Simulation summary

LAK run on ZrTi3Si3Ge [Pm, No. 6], sheared by +3.6% between the [100] and [010] axes finished: density of electronic states g(E) within roughly 0.2 eV on either side of the Fermi level = 0.351 states/eV per atom
LDA run on Cu4AgSn [C2, No. 5] finished: density of electronic states g(E) within roughly 0.2 eV on either side of the Fermi level = 0.283 states/eV per atom
PBEsol+SOC run on Ni3Ge [Fm-3m, No. 225] finished: density of electronic states g(E) within roughly 0.2 eV on either side of the Fermi level = 0.690 states/eV per atom
r²SCAN run on Fe3Cu4 [R3, No. 146] finished: density of electronic states g(E) within roughly 0.2 eV on either side of the Fermi level = 0.619 states/eV per atom, spin polarization around the Fermi energy = -52.71 %, largest local spin magnetic moment μ_spin = 2.933 Bohr magnetons
rMS-RPBEl run on Fe2Pt3Ni2 [Cm, No. 8], -3% (010) biaxial strain finished: density of electronic states g(E) within roughly 0.2 eV on either side of the Fermi level = 0.839 states/eV per atom, spin polarization around the Fermi energy = -47.31 %, largest local spin magnetic moment μ_spin = 3.021 Bohr magnetons
HSE run on Y2AuMg [Fm-3m, No. 225], using the Y2AuZn cell parameters finished: density of electronic states g(E) within roughly 0.2 eV on either side of the Fermi level = 0.546 states/eV per atom, mean Fermi speed = 5.369 10⁵ m/s
GGA-PBEsol run on Nb2MoSi2 [P4/mbm] finished: density of electronic states g(E) within roughly 0.2 eV on either side of the Fermi level = 0.608 states/eV per atom
SCAN run on ZrMnGe [I4/mmm, No. 139] finished: density of electronic states g(E) within roughly 0.2 eV on either side of the Fermi level = 0.734 states/eV per atom, spin polarization around the Fermi energy = -31.62 %, largest local spin magnetic moment μ_spin = 2.664 Bohr magnetons
sX-LDA run on niobium [Im-3m, No. 229] finished: density of electronic states g(E) within roughly 0.2 eV on either side of the Fermi level = 1.431 states/eV per atom, mean Fermi speed = 6.174 10⁵ m/s
PBEsol+SOC run on Co3Pd [P-6m2], spins ferromagnetic finished: density of electronic states g(E) within roughly 0.2 eV on either side of the Fermi level = 0.997 states/eV per atom, largest local spin magnetic moment μ_spin = 1.726 Bohr magnetons, maximum absolute local orbital moment = 0.089 Bohr magnetons
TPSS run on D022 Pd3In finished: density of electronic states g(E) within roughly 0.2 eV on either side of the Fermi level = 0.428 states/eV per atom, mean Fermi speed = 6.114 10⁵ m/s
GGA-PBEsol run on LuCu3P2 [P-3m1, No. 164] finished: density of electronic states g(E) within roughly 0.2 eV on either side of the Fermi level = 0.089 states/eV per atom, Hill-averaged shear modulus G_H = 30.85 GPa, VRH Young's modulus = 85.82 GPa, elastic stiffness coefficient c11 = 249.2 GPa, elastic stiffness coefficient c12 = 109.5 GPa, elastic stiffness coefficient c13 = 81.89 GPa
LDA run on Y2CoNi4Si3 [P-4m2, No. 115] finished: density of electronic states g(E) within roughly 0.2 eV on either side of the Fermi level = 0.862 states/eV per atom, spin polarization around the Fermi energy = -21.10 %, largest local spin magnetic moment μ_spin = 1.293 Bohr magnetons
HSE run on NbSnPtTe6 [R3, No. 146] (remark: doubtful) finished: density of electronic states g(E) within roughly 0.2 eV on either side of the Fermi level = 0.383 states/eV per atom
WC run on V2CO [P63/mmc, No. 194] finished: density of electronic states g(E) within roughly 0.2 eV on either side of the Fermi level = 0.606 states/eV per atom
r²SCAN run on MoCrPt6 [P4/mmm, No. 123] finished: density of electronic states g(E) within roughly 0.2 eV on either side of the Fermi level = 0.774 states/eV per atom, spin polarization around the Fermi energy = 48.38 %, largest local spin magnetic moment μ_spin = 3.543 Bohr magnetons
OFR2 run on Pd6FeAl2 [Fmmm, No. 69] finished: density of electronic states g(E) within roughly 0.2 eV on either side of the Fermi level = 0.577 states/eV per atom, spin polarization around the Fermi energy = -42.02 %, largest local spin magnetic moment μ_spin = 3.146 Bohr magnetons
GGA-PBEsol run on SrAg3Al2 [P6/mmm, No. 191] finished: density of electronic states g(E) within roughly 0.2 eV on either side of the Fermi level = 0.483 states/eV per atom, Hill-averaged shear modulus G_H = 30.68 GPa, VRH Young's modulus = 81.23 GPa, elastic stiffness coefficient c11 = 103.2 GPa, elastic stiffness coefficient c12 = 57.99 GPa, elastic stiffness coefficient c13 = 59.89 GPa
vdW-DF2 run on MoCo3B2 [P6/mmm, No. 191] finished: density of electronic states g(E) within roughly 0.2 eV on either side of the Fermi level = 0.784 states/eV per atom
GGA-PBEsol run on In4AlN3Sb2 [Cm, No. 8] finished: density of electronic states g(E) within roughly 0.2 eV on either side of the Fermi level = 0.162 states/eV per atom
OFR2 run on CeNiSi [I41md, No. 109] finished: density of electronic states g(E) within roughly 0.2 eV on either side of the Fermi level = 1.425 states/eV per atom
r2SCAN+D3(BJ) run on HfZrSe2Te2 [P-3m1, No. 164], using the HfTiSe2Te2 cell parameters (remark: doubtful) finished: density of electronic states g(E) within roughly 0.2 eV on either side of the Fermi level = 0.233 states/eV per atom
LDA run on NiAuCu3In [P-6m2] finished: density of electronic states g(E) within roughly 0.2 eV on either side of the Fermi level = 0.395 states/eV per atom
mBEEF run on molybdenum ditelluride, 2D sheet, biaxially strained in plane by +0.8% finished: density of electronic states g(E) within roughly 0.2 eV on either side of the Fermi level = 0.148 states/eV per atom
LDA run on V3NbFe2 [P4/mmm] finished: density of electronic states g(E) within roughly 0.2 eV on either side of the Fermi level = 1.374 states/eV per atom, spin polarization around the Fermi energy = 26.28 %, largest local spin magnetic moment μ_spin = 0.584 Bohr magnetons
LDA run on Co2Ag3Al3 [P4/mmm], at 10 GPa finished: density of electronic states g(E) within roughly 0.2 eV on either side of the Fermi level = 0.533 states/eV per atom, spin polarization around the Fermi energy = 2.26 %, largest local spin magnetic moment μ_spin = 0.130 Bohr magnetons
PBEsol+SOC run on AuPdNiGa [Pmmm, No. 47] finished: density of electronic states g(E) within roughly 0.2 eV on either side of the Fermi level = 0.380 states/eV per atom
LDA run on LaRu2In2B [P4/mmm, No. 123] finished: density of electronic states g(E) within roughly 0.2 eV on either side of the Fermi level = 0.359 states/eV per atom
OFR2 run on Nb6CuAsP [P-6], +1.2% biaxial strain in the (0001) plane finished: density of electronic states g(E) within roughly 0.2 eV on either side of the Fermi level = 0.897 states/eV per atom
HSE run on Ti4CoAl3 [Cm], +0.5% biaxial strain in the (001) plane finished: density of electronic states g(E) within roughly 0.2 eV on either side of the Fermi level = 0.522 states/eV per atom, strain energy per atom = 0.453 meV per atom, avg. in-plane stress (+ = tension) = 0.941 GPa
HSE run on TiTa3 [Fm-3m, No. 225] finished: density of electronic states g(E) within roughly 0.2 eV on either side of the Fermi level = 1.331 states/eV per atom, mean Fermi speed = 4.832 10⁵ m/s
GGA-PBEsol run on HfTa2VC3 [R3m, No. 160], +2% (0001) biaxial strain finished: density of electronic states g(E) within roughly 0.2 eV on either side of the Fermi level = 0.721 states/eV per atom, strain energy per atom = 10.55 meV per atom, avg. in-plane stress (+ = tension) = 7.135 GPa